HSE06 predicts that MgMnPt2 in Pmmm, #47 (+2.25% strain applied along the [110] axis) has a D(E) averaged from about 0.4 eV below to about 0.4 eV above E_F of 0.205 states/eV per atom, a highest zone-center phonon frequency of the computed cell of 294.4 cm⁻¹, a maximum spin magnetic moment on a single atom of 4.435 μ_B and a uniaxial stress (+ tensile, − compressive) of 3.276 GPa.
PBEsol+SOC predicts that SiSTe in R-3m, #166 has a D(E) averaged from about 0.2 eV below to about 0.2 eV above E_F of 0.345 states/eV per atom.
HSE06 gives V4CuZn in P4/mmm, #123 an average volume per atom of 13.0 A^3/atom.
r²SCAN predicts that BeCdSeTe in Pmm2, #25 has a calculated minimum direct band gap of 1.459 eV.